DFT results

Formula, Symmetry, System, Functional, Work function [eV], experiment
nickel monosilicide(010) surface, Pmmn, slab thickness = 4.9 Å, BLYP, 4.0, NiSi (Pnma): work function = 4.84 eV